{"formula": "amorphous In-Zn-O with In:Zn = 1:2", "case": "O vacancy holding one H (charge 0; as H on metal; the missing O was bonded to 1 In and 3 Zn; nearest metals In at 1.9 Å, Zn at 1.9 Å, In at 2.4 Å, In at 2.6 Å and Zn at 3.2 Å)", "xc": "r²SCAN", "remark": "not checked against measurements; a learned potential made the glass; it may ionize in a larger cell; this form is never the stable one in HSE06", "second-moment width √M_2 of the full In, Ga and H ESR hyperfine envelope [mT]": 184.0, "residual In, Ga and H hyperfine-induced ESR width without the dominant nucleus (SD of the full spectrum about its centre) [mT]": 7.5, "spin participation ratio (as a fraction of a cell of about 160 atoms)": 0.076}
{"formula": "amorphous multicomponent oxide with In, Ga and Zn cations in a mole ratio of 2:3:1", "case": "O vacancy (charge +1; the missing O was bonded to 2 In, 1 Ga and 1 Zn; nearest metals In at 1.9 Å, Zn at 2.2 Å, In at 2.4 Å, Ga at 2.6 Å and Ga at 3.7 Å)", "xc": "HSE06 on r2SCAN geometries", "remark": "not checked against measurements; a learned potential made the glass; it may ionize in a larger cell; this form is never the stable one in HSE06", "second-moment width √M_2 of the full In, Ga and H ESR hyperfine envelope [mT]": 654.0, "residual In, Ga and H hyperfine-induced ESR width without the dominant nucleus (SD of the full spectrum about its centre) [mT]": 14.9, "spin participation ratio (as a fraction of a cell of about 170 atoms)": 0.026}
{"formula": "low-density amorphous structure of InGaZnO4 at 5.53 grams per cubic centimetre", "case": "O vacancy (charge +1; the missing O was bonded to 2 In, 1 Ga and 1 Zn; nearest metals Ga at 1.7 Å, Zn at 2.0 Å, In at 2.5 Å, In at 2.9 Å and Ga at 3.2 Å)", "xc": "HSE06 on r2SCAN geometries", "remark": "not checked against measurements; a learned potential made the glass; this form is never the stable one in HSE06", "second-moment width √M_2 of the full In, Ga and H ESR hyperfine envelope [mT]": 58.3, "residual In, Ga and H hyperfine-induced ESR width without the dominant nucleus (SD of the full spectrum about its centre) [mT]": 15.1, "spin participation ratio (as a fraction of a cell of about 170 atoms)": 0.043}
{"formula": "amorphous multicomponent oxide with In, Ga and Zn cations in a mole ratio of 3:2:1", "case": "O vacancy (charge +1)", "xc": "HSE06 on r2SCAN geometries", "remark": "not checked against measurements; a learned potential made the glass; such forms are almost never the stable ones; most sites may ionize in a larger cell", "standard deviation σ of the entire electron paramagnetic resonance spectrum due to indium, gallium and hydrogen hyperfine splittings, mean of 17 sites [mT]": 204.2, "square root of the second central moment of the full In, Ga and H EPR hyperfine pattern, minimum over 17 sites [mT]": 38.4, "standard deviation σ of the entire electron paramagnetic resonance spectrum due to indium, gallium and hydrogen hyperfine splittings, largest of 17 sites [mT]": 483.5, "1σ spread over 17 sites in the rms width of the full EPR spectrum due to In, Ga and H hyperfine splittings [mT]": 141.1}
{"formula": "amorphous In-Ga-O with In:Ga = 1:1", "case": "O vacancy (charge +1; the missing O was bonded to 2 In and 1 Ga; nearest metals Ga at 1.7 Å, In at 1.9 Å, In at 2.7 Å, Ga at 3.1 Å and Ga at 3.3 Å)", "xc": "r²SCAN", "remark": "not checked against measurements; a learned potential made the glass; this form is never the stable one in HSE06", "second-moment width √M_2 of the full In, Ga and H ESR hyperfine envelope [mT]": 168.9, "residual In, Ga and H hyperfine-induced ESR width without the dominant nucleus (SD of the full spectrum about its centre) [mT]": 48.0, "spin participation ratio (as a fraction of a cell of about 180 atoms)": 0.043}
{"formula": "amorphous In-Ga-Zn oxide (In:Ga:Zn = 1:1:4)", "case": "interstitial H (charge 0; as H on metal; nearest metals Zn at 1.7 Å, In at 2.0 Å, Zn at 2.7 Å, In at 2.8 Å and Zn at 3.2 Å)", "xc": "r²SCAN", "remark": "not checked against measurements; a learned potential made the glass; the structure isn't a minimum in HSE06; this form is never the stable one in HSE06", "second-moment width √M_2 of the full In, Ga and H ESR hyperfine envelope [mT]": 25.3, "residual In, Ga and H hyperfine-induced ESR width without the dominant nucleus (SD of the full spectrum about its centre) [mT]": 9.2, "spin participation ratio (as a fraction of a cell of about 160 atoms)": 0.097}
{"formula": "amorphous Ga-Zn-O with Ga:Zn = 2:1", "case": "O vacancy (charge +1; the missing O was bonded to 2 Ga and 1 Zn; nearest metals Ga at 1.4 Å, Ga at 1.8 Å, Zn at 2.6 Å, Ga at 3.5 Å and Zn at 3.6 Å)", "xc": "r²SCAN", "remark": "not checked against measurements; a learned potential made the glass; this form is never the stable one in HSE06", "second-moment width √M_2 of the full In, Ga and H ESR hyperfine envelope [mT]": 52.6, "residual In, Ga and H hyperfine-induced ESR width without the dominant nucleus (SD of the full spectrum about its centre) [mT]": 36.0, "spin participation ratio (as a fraction of a cell of about 170 atoms)": 0.049}
{"formula": "amorphous Ga-Zn-O with Ga:Zn = 1:1", "case": "O vacancy (charge +1; the missing O was bonded to 1 Ga and 2 Zn; nearest metals Ga at 1.8 Å, Zn at 2.1 Å, Zn at 2.2 Å, Ga at 2.9 Å and Ga at 3.3 Å)", "xc": "r²SCAN", "remark": "not checked against measurements; a learned potential made the glass; this form is never the stable one in HSE06", "second-moment width √M_2 of the full In, Ga and H ESR hyperfine envelope [mT]": 44.8, "residual In, Ga and H hyperfine-induced ESR width without the dominant nucleus (SD of the full spectrum about its centre) [mT]": 4.4, "spin participation ratio (as a fraction of a cell of about 160 atoms)": 0.050}
{"formula": "amorphous In-Ga oxide (In:Ga = 1:5)", "case": "O vacancy holding one H (charge 0; as H on metal; the missing O was bonded to 1 In and 2 Ga; nearest metals In at 1.9 Å, Ga at 2.0 Å, Ga at 2.3 Å, Ga at 3.2 Å and Ga at 3.6 Å)", "xc": "LAK on r2SCAN geometries", "remark": "not checked against measurements; a learned potential made the glass; this form is never the stable one in HSE06", "second-moment width √M_2 of the full In, Ga and H ESR hyperfine envelope [mT]": 250.4, "residual In, Ga and H hyperfine-induced ESR width without the dominant nucleus (SD of the full spectrum about its centre) [mT]": 51.3, "spin participation ratio (as a fraction of a cell of about 180 atoms)": 0.045}
{"formula": "amorphous In-Zn-O with In:Zn = 1:5", "case": "interstitial H (charge 0; as H on metal; nearest metals Zn at 1.7 Å, Zn at 1.7 Å, Zn at 2.4 Å, Zn at 2.7 Å and Zn at 2.8 Å)", "xc": "r²SCAN", "remark": "not checked against measurements; a learned potential made the glass; this form is never the stable one in HSE06", "second-moment width √M_2 of the full In, Ga and H ESR hyperfine envelope [mT]": 9.8, "residual In, Ga and H hyperfine-induced ESR width without the dominant nucleus (SD of the full spectrum about its centre) [mT]": 1.4, "spin participation ratio (as a fraction of a cell of about 150 atoms)": 0.075}
{"formula": "amorphous Ga-Zn-O with Ga:Zn = 1:5", "case": "interstitial H (charge 0; as H on metal; nearest metals Zn at 1.7 Å, Zn at 1.8 Å, Zn at 3.1 Å, Zn at 3.3 Å and Ga at 3.3 Å)", "xc": "HSE06 on r2SCAN geometries", "remark": "not checked against measurements; a learned potential made the glass; the structure isn't a minimum in HSE06; this form is never the stable one in HSE06", "second-moment width √M_2 of the full In, Ga and H ESR hyperfine envelope [mT]": 8.2, "residual In, Ga and H hyperfine-induced ESR width without the dominant nucleus (SD of the full spectrum about its centre) [mT]": 0.5, "spin participation ratio (as a fraction of a cell of about 150 atoms)": 0.055}
{"formula": "amorphous multicomponent oxide with In, Ga and Zn cations in a mole ratio of 1:2:1", "case": "O vacancy (charge +1; the missing O was bonded to 1 In, 1 Ga and 1 Zn; nearest metals Ga at 1.9 Å, Zn at 2.0 Å, In at 2.6 Å, In at 3.1 Å and Ga at 3.4 Å)", "xc": "LAK on r2SCAN geometries", "remark": "not checked against measurements; a learned potential made the glass; this form is never the stable one in HSE06", "second-moment width √M_2 of the full In, Ga and H ESR hyperfine envelope [mT]": 740.3, "residual In, Ga and H hyperfine-induced ESR width without the dominant nucleus (SD of the full spectrum about its centre) [mT]": 18.1, "spin participation ratio (as a fraction of a cell of about 170 atoms)": 0.028}